Calculated properties

crystal	symmetry	method	mean distance from the Y site to its 6 nearest neighbours [Å]
S<sub>6</sub>Y<sub>5</sub>	C2/m	r²SCAN	2.755
SbSe<sub>3</sub>Y	Cc	PBEsol	2.906
SSe<sub>2</sub>Y<sub>2</sub>	C2/m	r²SCAN	2.828
Au<sub>2</sub>Ba<sub>2</sub>LuTe<sub>6</sub>Y	C2/m	PBEsol	3.090